Computed values

Ge dangling bond back-bonded to three Ge atoms near the GeO2/Ge(001) interface, 0.9 Å into the Ge from interface 1, total charge 0, reaction: Ge-H → bare Ge + H in a nearby bond by RPBE (remark: one path at one site in one model; not checked against measurements) => forward activation energy 1.65 eV, barrier height for the reverse reaction 0.64 eV, reaction energy, ΔE 1.01 eV
Re_6/β-Si3N4(10-10), NH2 density 4.5 nm⁻², NH density 4.5 nm⁻², unreacted with the surface by rev-vdW-DF2 (remark: the same calculation in r2SCAN+rVV10 missed its lab check; may include a change of the surface itself) => energy of the heaped or upright form relative to the flat-lying form -4.41 eV
Cl_S-doped HfS2 (P-3m1) at 5.56% site fraction, 1.7×10²¹ Cl/cm³, bulk layered crystal, periodic array of neutral dopants, at the undoped r2SCAN+rVV10 lattice, no spin-orbit coupling by LAK on r2SCAN+rVV10 geometries (remark: the same calculation in HSE06 missed its lab check) => electron optical mass 0.809 m0, plasma energy E_p without background dielectric screening 1.68 eV
a single Ru adatom at an A step (with a square microfacet) of Re(0001) by transition-state theory on PBEsol with r2SCAN+rVV10's prefactor (remark: the same calculation in r2SCAN+rVV10 missed its lab check on barriers) => rate constant k(25 °C) per path for terrace hops 62 s⁻¹, rate constant k(100 °C) per path for terrace hops 9400 s⁻¹, rate constant k(250 °C) per path for terrace hops 2.9e+06 s⁻¹, rate constant k(400 °C) per path for terrace hops 6.8e+07 s⁻¹
RhSi (rhodium silicide) [No. 198], point defect C_{i} by RPBE (remark: not checked against measurements) => formation energy relative to the most stable C site in the extreme Si-rich limit, where a native defect has zero formation energy 0.41 eV
NiCl2(10-14) surface with one added formula unit of NiCl2, reaction Ni* + 2 Cl* + 2 C2H6(g) → Ni(C2H5)2(g) + 2 HCl(g) at the added Ni atom (originally bonded to 4 Cl), 1.44 nm² cell by HSE06-D3(BJ)//r2SCAN+rVV10 (remark: r2SCAN+rVV10 missed its lab check on which materials etch) => ΔE_rxn per atom removed (overall reaction) 4.86 eV
gas-phase ligand-exchange reaction WH3Br2 + BH3 → WH4Br + BH2Br by ωB97X-D3(BJ) => d(W–H) of the new bond in the first product 1.68 Å, Mayer's bond order for the new tungsten-hydrogen bond in the first-listed product 0.95, Hirshfeld charge q(W) in the first product 0.39 e, length of the newly formed B–Br bond in the second product 1.89 Å, Mayer's bond order for the new boron-bromine bond in the second-listed product 1.34, net charge on B in the second product from Hirshfeld population analysis 0.15 e
Al(Me-amd)Cl adsorbed on Al/Cu-terminated θ-CuAl2(101), Me-amd: N,N'-dimethylacetamidinate by r2SCAN+rVV10//rev-vdW-DF2 (remark: the same calculation in rev-vdW-DF2 missed its lab check) => formation energy with Al(s), CH4(g), NH3(g), HCl(g) and H2(g) as reference species 1.28 eV
reaction Ir(cod)(Cp)* → Ir(Cp)* + cod* on Ir(111) precovered with 7.4 O per nm², 1.61 nm² cell, cod: 1,5-cyclooctadiene by optB88-vdW//rev-vdW-DF2 (remark: the same calculation in rev-vdW-DF2 missed its lab check on clean surfaces' barriers; DFT didn't follow the whole path; the clean surface's value is doubtful) => ΔE_a,app (covered − clean), with gas-phase reference states -0.91 eV
Nb4N3 [No. 139], migration of the fluorine interstitial, at rest F takes a site of N and pushes that atom out, in the fastest direction, nearly isotropic, under 1 bar of F2, as if the solution stayed dilute and no compound formed by r2SCAN+rVV10 + harmonic transition-state theory on rescaled r2SCAN geometries and vibrations (remark: not checked against measurements; the lowest interstitial has a host atom off its site, which may take a high barrier to reach; beyond the dilute limit, so only a formal value) => log10 P (permeability in atoms/m/s, T = 100 °C) -9.0, log10 P (permeability in atoms/m/s, T = 400 °C) 3.5, log10 P (permeability in atoms/m/s, T = 800 °C) 9.3
In2O3 in the amorphous state, O atom (bonded to 3 In; 3.02 Å from the defect) at interstitial H (charge -1; as a hydroxyl; nearest metals In at 2.3 Å, In at 2.7 Å, In at 2.7 Å, In at 2.8 Å and In at 3.1 Å) by LAK on r2SCAN geometries (remark: such values missed their lab check; a learned potential made the glass; it may ionize in a larger cell; metals trap two of the electrons, and in HSE06 such forms are almost never as stable as charge +1; includes a lasting rearrangement of the glass) => ¹⁷O quadrupolar coupling constant C_Q 4.30 MHz
aqueous [WF3(OH)3]²⁻, octahedral, triplet by ωB97M-V/SMD//B3LYP-D4 with no outer waters => q_IAO(W) 1.80 e, ⟨q_IAO⟩ of the F ligands -0.70 e, mean partial charge per coordinated hydroxide in the intrinsic atomic orbital basis -0.57 e, q_IAO(most positive H) 0.377 e, spin density condensed to the tungsten atom 1.82
rutile-type TiO2 with 2 Ga and 1 Mo substituted on the Ti sublattice per 16-formula-unit cell, lowest arrangement found, stress-free, space group Cm, the ideal rutile cell's axes a ≤ b by GGA-PBEsol (remark: not checked against measurements; functionals disagree on whether it's polar; undoped rutile TiO2 comes out much too soft; includes local shifts around the defects) => mean polar displacement Δ_Ti along a 0.008 Å, avg. Ti polar shift ∥ b 0.008 Å, avg. Ti polar shift ∥ c 0.026 Å
amorphous indium zinc oxide with an atomic In:Zn ratio of 1:3, O atom (bonded to 4 Zn; 1.87 Å from the defect) at an O vacancy (charge +2; the missing O was bonded to 4 Zn; nearest metals Zn at 1.5 Å, Zn at 1.9 Å, Zn at 2.8 Å, Zn at 2.9 Å and Zn at 3.0 Å) by r²SCAN (remark: not checked against measurements; a learned potential made the glass; includes a lasting rearrangement of the glass; without the cell's charged background, about 0.2 eV higher per unit of positive charge; with the core hole its sign may differ) => O 1s XPS binding energy shift (initial-state approximation) referenced to the mean of all O sites in the defect-free film 0.33 eV, initial-state O 1s core-level shift (CLS) from the same atom's binding energy in the pristine structure 0.44 eV
Mo(CH3C(CH2)(CH3)N)((CH3)3CN) adsorbed on Si-terminated Mo5Si3(110) by rev-vdW-DF2 (remark: this method missed its lab check) => reaction energy to form it from solid molybdenum and gaseous CH4, NH3 and H2 4.22 eV
zinc-blende gallium arsenide [No. 216], Si_{Ga}-V_{Ga}, charge 0, spin 1, about C1 symmetry, nucleus: As with 3 Ga at 2.45 to 2.46 Å, with the most spin by HSE06 (remark: the ground state is unsure; the isotropic part lacks core polarization; in a test radical the isotropic part was over 25% off the all-electron value) => principal HFCC A(⁷⁵As), smallest in magnitude 52.0 MHz, arsenic-75 hyperfine tensor eigenvalue with the middle absolute value 56.5 MHz, largest-magnitude principal value of the ⁷⁵As hyperfine tensor 326 MHz
gaseous Cr(C6H6)(CO)2, name: (benzene)dicarbonylchromium by ωB97M-V//ωB97X-D3(BJ) (remark: a ground state's spin is unsure) => singlet–triplet electronic energy gap (E_S − E_T) 0.12 eV
substitutional Ga on an Si site near the amorphous SiO2/amorphous InGaZnO4 interface, 0.3 Å into the amorphous SiO2 from interface 2, at a site bonded to 4 O by HISS (remark: one site in one model; involves a charge at which the stack's own anions bond to each other; the same calculation in HSE06 missed its lab check) => E(+1/0) − E_V, with E_V of amorphous InGaZnO4 0.95 eV
C2H4 bound to hydroxylated monoclinic HfO2(001), areal density of bridging OH 7.6/nm², coverage 0.95 per nm², intact by rev-vdW-DF2//r2SCAN+rVV10 (remark: not checked against measurements) => adsorption energy (negative if bound) -0.32 eV
the aqueous cleavage of the Si-F bond of Si(OH)3-F by water, no further explicit waters, etchant at 1 mol/L, associative path by ωB97M-V/C-PCM//B3LYP-D4 (remark: this method missed its lab check) => Gibbs free energy barrier at 25 °C (largest rise from the reactants or any preceding minimum) 132.6 kJ mol⁻¹, log10 of the Eyring rate constant per bond (s⁻¹) in pure water at 25 °C -10.4
Si2CN4 (silicon carbodiimide nitride) [No. 41], point defect Cu_{i} by G0W0 from r2SCAN + r2SCAN relaxation energies (remark: a lower state may be missing; less sure for a partly filled d or f shell; the host's gap may be too narrow; not converged with the cell's size; not checked against measurements) => (2+/+) charge transition level above the VBM 1.09 eV, (+/-) charge transition level above the VBM 4.42 eV
amorphous indium zinc oxide with an atomic In:Zn ratio of 1:5, O atom (bonded to 4 Zn; 2.88 Å from the defect) at an O vacancy with one H 4.0 Å away (charge -1; as H on metal; the missing O was bonded to 4 Zn; the metals nearest to the vacant site are In at 1.9 Å, Zn at 2.0 Å, Zn at 2.0 Å, Zn at 2.0 Å and In at 3.2 Å) by LAK on r2SCAN geometries (remark: such values missed their lab check; a learned potential made the glass; it may ionize in a larger cell; metals trap two of the electrons, and in HSE06 such forms are almost never as stable as charge +1) => ¹⁷O quadrupolar coupling constant C_Q -1.57 MHz
h-BN [P63/mmc], O on N's site, net spin 0 μB at charge +1 and 1 μB at charge 0 by HISS (remark: such values missed their lab check) => reorganisation energy λ for q = +1, starting at the q = 0 equilibrium geometry 1.69 eV, Huang-Rhys parameter for charge state +1, from the relaxed geometry of charge state 0 29, effective phonon frequency ħΩ for charge state +1 in the +1/0 configuration coordinate diagram 55 meV, effective phonon frequency ħΩ for charge state 0 in the +1/0 configuration coordinate diagram 53 meV, emission FWHM at 0 K for hole capture in charge state 0 0.80 eV
initially bare Rh(111), after adsorbing 16.1 Cl per nm², removal of one surface atom as RhCl2(g), 0.75 nm² cell by r2SCAN+rVV10 (remark: not checked against measurements; a rebuilt layer, which a real surface needn't reach; an upper bound; r2SCAN+rVV10's magnetism here may be an artefact) => E_rem, lowest value among the sites found, any ligands sourced from the surface 3.18 eV